First-principles data

H transfer from CH3OH* to hfac* to form Hhfac* and CH3O* on the Ir(111) surface, Hhfac: hexafluoroacetylacetone (enol), hfac: hexafluoroacetylacetonate by harmonic transition-state theory on optB88-vdW//rev-vdW-DF2 (remark: the same calculation in rev-vdW-DF2 missed its lab check on barriers) → log10 of the backward rate constant in s⁻¹ (300 °C, per site at unit coverages) 13.1
the reaction Al(C2H5)3Br* + TiBr3* → Al(C2H5)2Br* + Ti(C2H5)Br3* on Al-terminated γ-TiAl(110) by harmonic transition-state theory on RPBE//rev-vdW-DF2 → log10 of the backward rate constant in s⁻¹ (300 °C, per site at unit coverages) 5.0
Mo(NH2)Br* dissociation to Mo(NH2)* and Br* on the Mo/N termination of β-Mo2N(001) by harmonic transition-state theory on optB88-vdW//rev-vdW-DF2 (remark: the same calculation in rev-vdW-DF2 missed its lab check on barriers) → log10 of the backward rate constant in s⁻¹ (300 °C, per site at unit coverages) 11.5
Cl transfer from Al(CH3CH(CH2)CH3)2Cl* to the Al/Ir-terminated IrAl(110) surface to give Al(CH3CH(CH2)CH3)2* and Cl* by harmonic transition-state theory on RPBE//rev-vdW-DF2 (remark: the saddle has no imaginary mode on a rigid slab; the saddle is mainly another motion than the bond's breaking) → log10 of the backward rate constant in s⁻¹ (300 °C, per site at unit coverages) 10.7, log10 of the reaction probability per collision from the gas (300 °C) -6.0
SiCl3N(C(CH3)(NCH3))(CH3)_ad → SiCl2N(C(CH3)(NCH3))(CH3)_ad + Cl_ad at the silicon-terminated (011) surface of MnP-structured RhSi (b < a < c) by harmonic transition-state theory on RPBE//rev-vdW-DF2 (remark: the saddle is mainly another motion than the bond's breaking) → log10 of the backward rate constant in s⁻¹ (300 °C, per site at unit coverages) -6.5, log10 of the reaction probability per collision from the gas (300 °C) -15.7
breakup of surface-bound SiCl2I2 into surface-bound SiCl2I and I fragments on (021)-oriented, Si-terminated C49 TiSi2 (crystal axes chosen so that a < c < b) by harmonic transition-state theory on RPBE//rev-vdW-DF2 (remark: the surface itself rearranges; a bond is so stretched that an adsorbate may be little more than its pieces) → log10 of the backward rate constant in s⁻¹ (300 °C, per site at unit coverages) 6.0
decomposition of SiH3CH3* to SiH2CH3* + H* over silicon-terminated tetragonal MoSi2(112) with preadsorbed fluorine (14.5 atoms/nm²), A = 1.24 nm² by harmonic transition-state theory on RPBE//rev-vdW-DF2 (remark: the surface itself rearranges; the layer has a lower arrangement that the search missed; the layer rearranges into a higher form than its reference, and a lower one may exist; may include a further rebuilding of the surface) → log10 of the backward rate constant in s⁻¹ (300 °C, per site at unit coverages) 7.3
the reaction H2* → 2 H* on Mo(110) precovered with 1.1 PhEt per nm², 1.75 nm² cell, PhEt: ethylbenzene by harmonic transition-state theory on r2SCAN+rVV10//rev-vdW-DF2 (remark: the same calculation in rev-vdW-DF2 missed its lab check on clean surfaces' barriers) → log10 of the backward rate constant in s⁻¹ (300 °C, per site at unit coverages) 3.7, log10 of the reaction probability per collision from the gas (300 °C, if the layer doesn't block it) 0.0
Al(C2H5)3Cl* + RuCl(CO)3* → Al(C2H5)2Cl* + Ru(C2H5)Cl(CO)3* on RuAl(100) (Al termination) by harmonic transition-state theory on rev-vdW-DF2 (remark: this method missed its lab check on barriers; the barrier may be too low, as DFT didn't follow the whole path; the barrier may be far too high, as the path may not begin at the reactant's lowest pose; an earlier saddle may be higher) → log10 of the backward rate constant in s⁻¹ (300 °C, per site at unit coverages) -2.9
*CH3CNCH2 → *CH2CNCH2 + *H on theta-CuAl2(001) (Al-terminated) by harmonic transition-state theory on r2SCAN+rVV10//rev-vdW-DF2 (remark: the same calculation in rev-vdW-DF2 missed its lab check on barriers; the surface itself rearranges) → log10 of the backward rate constant in s⁻¹ (300 °C, per site at unit coverages) 3.3
elementary step *RhCl3 + *Al → *RhCl2 + *AlCl on the Al–Rh-terminated (110) surface of RhAl by harmonic transition-state theory on rev-vdW-DF2 (remark: this method missed its lab check on barriers; no saddle was found on the path) → log10 of the backward rate constant in s⁻¹ (300 °C, per site at unit coverages) -1.9
Cu(acac)2* → Cu(CH3C(O)CHC(CH2)O)(acac)* + H* on Cu(111), acac: acetylacetonate by harmonic transition-state theory on RPBE//rev-vdW-DF2 → log10 of the backward rate constant in s⁻¹ (300 °C, per site at unit coverages) 5.2, log10 of the reaction probability per collision from the gas (300 °C) -26.2